Simulation summary

With PBEsol, we obtain for rhombohedral ordered Hf0.6Zr0.4O2 (R-3m, #166) (at 12 GPa) a change in volume of -4.062 %. Calculations on trigonal GeSiCSn (P3m1, #156) (at 16 GPa) with PBEsol yield a change in volume of -12.87 %. With PBEsol, we obtain for tetragonal TiVO4 (I-4m2, #119) (at 8 GPa) a change in volume of -4.857 %. Calculations on V2O5 (I4/mmm) (at 16 GPa) with PBEsol yield a change in volume of -10.44 %. With r²SCAN, we obtain for tetragonal ordered W0.5Mo0.5O3 (P4/mmm, #123) (at 5 GPa) a change in volume of -1.957 %. With PBEsol, we obtain for trigonal Cu2GaAl2 (P3m1, #156) (at 6 GPa) a change in volume of -4.832 %. Calculations on trigonal YSc2N3 (P-3m1, #164) (at 3 GPa) with PBE yield a change in volume of -1.573 %. With PBE+D3(BJ), we obtain for NbReS2Se2 (R3m) (at 2 GPa) a change in volume of -3.162 %. Calculations on rhombohedral GeSi2C2 (R3m, #160) (at 3 GPa) with rev-vdW-DF2 yield a change in volume of -3.921 %. Calculations on trigonal ordered Sc0.5Al0.5N (P3m1, #156) (at 3 GPa) with PBE yield a change in volume of -1.851 %. With PBEsol, we obtain for rhombohedral CaZnSeTe (R3m, #160) (at 1.5 GPa) a change in volume of -2.633 %. Calculations on GeSi4C4Sn (P3m1) (at 6 GPa) with rev-vdW-DF2 yield a change in volume of -5.373 %. Calculations on tetragonal CsLaMoO5 (P4/nmm, #129) (at 9 GPa) with PBEsol yield a change in volume of -16.31 %. Calculations on trigonal MnNiAsBr (P3m1, #156) (at 4 GPa) with PBEsol yield a change in volume of -5.903 %. With PBE, we obtain for Li16Sb2N8O (R-3) (at 6 GPa) a change in volume of -6.466 %. Calculations on tetragonal Hf2Nb2TiC5 (I4mm, #107) (at 2 GPa) with PBEsol yield a change in volume of -0.700 %.